Computed values

Q: What does PBE give for zinc-blende gallium antimonide (-3% biaxial strain in the (111) plane)?
A: The wavenumber of the lowest-lying optical phonon at the Brillouin zone centre (negative if imaginary) is 218.4 cm⁻¹.

Q: What does PBEsol0 give for GeSb2S4 [R3m]?
A: The calculated minimum direct band gap is 0.845 eV.

Task: estimate the PBEsol result for InAlO3 [R-3c].
Answer: Θ_D (elastic) 538.5 K

Task: estimate the PBEsol result for tetragonal NiCoFe₂ [P4/mmm].
Answer: mean density of states in a window of roughly ±0.2 eV centred on E_F 1.177 states/eV per atom, spin polarisation of the electronic states near the Fermi level -75.20 % and largest local magnetic moment (spin contribution) 2.681 μ_B

Task: estimate the rev-vdW-DF2 result for Al2TeSe [P63mc].
Answer: bulk modulus K 27 GPa

Task: estimate the r²SCAN+rVV10 result for trigonal AlScCu₂O₄ [P3̄m1].
Answer: elastic stiffness constant C33 498.9 GPa, elastic stiffness constant C44 27.68 GPa, Voigt-Reuss-Hill Poisson ratio ν_VRH 0.339, longitudinal sound velocity v_l (polycrystalline) 7.127 km s⁻¹, aggregate shear-wave velocity V_S 3.517 km s⁻¹ and Θ_D (elastic) 525.2 K

Task: estimate the PBEsol result for monoclinic Si₃CGe₂ [Cm] (+2% biaxial strain in the (010) plane).
Answer: longest center-to-vertex distance in the Ge coordination polyhedron 2.529 angstrom and (010) out-of-plane strain -1.716 %

Q: What does SevenNet-l3i5 (machine-learned potential) give for a two-dimensional crystal of bismuth telluride (remark: without LO-TO splitting)?
A: The highest optical phonon frequency at Γ is 139 cm⁻¹.

Q: What does BLYP give for rhombohedral Si₇C₃ [R3m]?
A: The mean density of states in a window of roughly ±0.2 eV centred on E_F is 0.145 states/eV per atom, the shear modulus (VRH average) is 72.77 GPa, the VRH Young's modulus is 176.6 GPa, the elastic stiffness constant C11 is 175.1 GPa, the elastic stiffness constant C12 is 26.01 GPa and the elastic stiffness constant C13 is 69.43 GPa.

Q: What does PW91+SOC give for trigonal K₂BaS₂ [P3̄m1]?
A: The calculated minimum direct band gap is 2.932 eV.

Q: What does HSE06 give for trigonal HgCdSSe [P3m1] (-0.8% uniaxial strain along [0001])?
A: The calculated minimum direct band gap is 0.512 eV.

Q: What does rev-vdW-DF2 give for hexagonal NiBNP [P6̄m2] (+1.2% biaxial strain in the (0001) plane) (remark: doubtful)?
A: The average v_F is 2.806 10⁵ m/s.

Task: estimate the PBE result for monoclinic AlInScN₃ [C2/m] (remark: doubtful).
Answer: average electron effective mass 0.54 m₀

Task: estimate the PBEsol result for hexagonal Si₄C₃Ge [P6₃mc].
Answer: unit-cell edge length a 6.561 angstrom, length of lattice vector c 5.390 angstrom, density ρ 3.653 g/cc, mean nearest-neighbor separation 1.970 angstrom, shortest Si nearest-neighbour distance 1.919 angstrom and longest center-to-vertex distance in the Si coordination polyhedron 2.007 angstrom

Task: estimate the PBEsol result for HgZnSSe [P3m1] (+0.5% biaxial strain in the (11-20) plane).
Answer: atomic volume 24 Å³ per atom

Q: What does MACE-MPA-0 (machine-learned potential) give for cubic ReMg₄N₄ [P4̄3m] (+3% biaxial strain in the (001) plane, other dimensions held)?
A: The strain energy is 13.16 meV/atom and the avg. in-plane stress (+ = tension) is 4.776 GPa.

Q: What does PBE give for monoclinic indium(III) sulfide [Cc]?
A: The calculated minimum direct band gap is 1.640 eV.
When In2S3 (β, I41/amd) is measured, the smallest direct gap is 2.0 eV (300 K, optical).

Q: What does PET-MAD-S 1.6 (machine-learned potential) give for cubic AlTi₃Ge [Pm3̄m]?
A: The wavenumber of the lowest-lying optical phonon at the Brillouin zone centre (negative if imaginary) is -130.6 cm⁻¹.

Task: estimate the PBE result for orthorhombic NiPtSi₂ [Pmc2₁].
Answer: atomic volume 14 Å³ per atom

Q: What does TASK give for NaCl-type silver chloride (+0.5% biaxial strain in the (001) plane)?
A: The average electron effective mass is 0.30 m₀.
Experiment gives unstrained AgCl (Fm-3m) an electron mass of 0.431 m_e (polaron mass, cyclotron resonance).

Q: What does PBEsol give for alpha-lithium gallate (remark: without LO-TO splitting)?
A: The highest optical phonon frequency at Γ is 565 cm⁻¹.

Task: estimate the PBE result for trigonal MoWTi₂S₈ [P3m1] (remark: doubtful: it includes the strain energy of another functional's geometry).
Answer: heat of formation -1.0 eV atom⁻¹

Q: What does PW91 give for cubic MnCuK₂F₆ [Fm3̄m] (remark: doubtful: it includes the strain energy of another functional's geometry)?
A: The heat of formation is -2.4 eV atom⁻¹.

Q: What does non-SCC DFTB+LJ (tight binding) give for a sheet of MoS2 (+3.6% biaxial strain in its plane)?
A: The strain energy is 53.18 meV/atom and the mean in-plane 2D stress (positive = tensile) is 7.271 N/m.

Task: estimate the r2SCAN result for TiPtSi [F-43m] (remark: without LO-TO splitting).
Answer: highest optical phonon frequency at Γ 294 cm⁻¹

Task: estimate the PET-OMat-S+D3(BJ) (machine-learned potential) result for trigonal Al₂GaYN₄ [P3m1] (-3% uniaxial strain along [0001], other dimensions held).
Answer: strain energy 10.63 meV/atom and applied uniaxial stress (σ > 0 for tension) -9.104 GPa

Task: estimate the MACE-MPA-0 (machine-learned potential) result for monoclinic Pb₃Se₂Te [C2/m] (C2/m order).
Answer: heat of formation -0.5 eV atom⁻¹

Q: What does PBE give for HfZrSi2S8 [P422] (remark: doubtful: it includes the strain energy of another functional's geometry)?
A: The heat of formation is -0.9 eV atom⁻¹.

Q: What does PBEsol give for Sr2NbTiO6 [P4/mmm] (at 4 GPa)?
A: The mean density of states in a window of roughly ±0.2 eV centred on E_F is 0.186 states/eV per atom.

Task: estimate the PBEsol result for tetragonal CrW₃O₁₂ [P4/mmm] (on the lattice of W3MoO12) (remark: doubtful).
Answer: mean density of states in a window of roughly ±0.4 eV centred on E_F 0.320 states/eV per atom

Q: What does PBEsol give for Al2NP [P-4m2]?
A: The elastic stiffness constant C33 is 161.0 GPa and the elastic stiffness constant C44 is 84.03 GPa.

Task: estimate the PBE result for orthorhombic VHfSi₄ [Amm2] (+2.25% shear strain between [100] and [010]).
Answer: mean density of states in a window of roughly ±0.2 eV centred on E_F 0.606 states/eV per atom, strain energy 2.280 meV/atom and shear stress 2.217 GPa